SCAN gives ZrCo2Si2 (I4/mmm) a volume per atom of 13.1 Å³/atom.

SevenNet-0 (machine-learned potential) gives MoTaC2 (P-3m1) a volume per atom of 11.2 Å³/atom.